First-principles data

Within PET-MAD-S 1.6+D3(BJ) (machine-learned potential), MgCdW2O8 in P2 is found to have a cell volume per atom of 11.6 Å3/atom.

A sheet of In2GaSe2S was studied in PBEsol, where its ionisation energy equals 6.04 eV.

orthorhombic tantalum pentoxide in Pbam ((001) biaxial strain, ε = -2%) was studied in PBEsol, where its total (electronic + ionic) dielectric constant equals 12.9. In the lab, unstrained Ta2O5 (phase not stated) shows a static permittivity of 26 (approximate).

GeHf3O8 in C2 (+3.38% shear strain between [001] and [010]) was studied in r2SCAN+rVV10, where its CBM effective mass equals 0.68 m_0.

Within revTPSS, trigonal YGa5N6 in P-3m1 is found to have a calculated electronic band gap of 0.61 eV.

Within LDA, rhombohedral FeNi in R-3m (remark: doubtful: it includes the strain energy of another functional's geometry) is found to have a ΔHf of 0.03 eV/atom.

Within PBE, orthorhombic NaAgH2O2 in P2_12_12 (+1% uniaxial strain parallel to [100]) is found to have a calculated Eg^dir of 2.229 eV.

YLuTa2O8 in P2 (-3% uniaxial strain along [100]) was studied in PBE, where its calculated electronic band gap equals 4.22 eV.

cubic Be2Ta in Fd-3m (at p = 3 GPa) was studied in PET-OMAD-S (machine-learned potential), where its cell volume per atom equals 11.1 Å3/atom.

A free-standing 2D crystal of WMoO6 (+2.4% in-plane biaxial strain) was studied in HSE03 (remark: doubtful), where its ionisation energy equals 8.77 eV.

Within PBE, rhombohedral Sc2InAlO6 in R3 is found to have a CBM effective mass of 0.49 m_0.

rhombohedral Li2TaNbO6 in R-3 was studied in AM05, where its hole eff. mass (directional harmonic avg.) equals 1.841 m_0.